Computed values

formula; symmetry; system; theory; remark; island shape anisotropy (largest width over smallest width); total length of steps along [010], normalized to the island perimeter [%]; total length of steps along [011], normalized to the island perimeter [%]
Pt; Fm-3m; large two-dimensional adatom island on the (100) face, unreconstructed surface, 2D Wulff shape from step edges parallel to [010] and [011], T = 0 K; r²SCAN+rVV10 on rescaled PBEsol geometries; "this method missed its lab check; not converged with the slab's thickness or the k-mesh; sensitive to numerical error, as the lowest step costs so little"; 1.41; 0.0; 100